a-InGaZnO₄ cooled at a rate of 270 × 10¹² K/s, O atom (bonded to 1 Ga and 2 Zn; 3.33 Å from the defect) at an O vacancy holding one H (charge +1; as H on metal; the missing O was bonded to 1 In, 1 Ga and 2 Zn; nearest metals Ga at 1.9 Å, In at 2.2 Å, Zn at 2.3 Å, Zn at 2.5 Å and Zn at 3.6 Å) by r2SCAN (remark: such values missed their lab check; a learned potential made the glass; includes a lasting rearrangement of the glass) => ¹⁷O QCC (C_Q) 5.10 MHz, asymmetry parameter of the nuclear quadrupole interaction 0.56
OH-covered a-SiO₂ with 4.1 OH nm⁻², reaction O-H* + (O)2AlCl* → (O)3Al* + HCl (later ligand exchange; following O-H* + AlCl3 → O-AlCl2* + HCl and then O-H* + O-AlCl2* → (O)2AlCl* + HCl; the grafted Al is bonded to two O and one OH of the surface), lateral cell area of 1.45 nm² by ωB97M-V//r2SCAN+rVV10 (remark: not checked against measurements; one patch of a glass that a learned potential made) => net reaction energy to the desorbed, separated products 1.44 eV, reaction energy to the separated products at the best site found 1.36 eV, surface reaction energy excluding product desorption 1.02 eV, product desorption energy 0.42 eV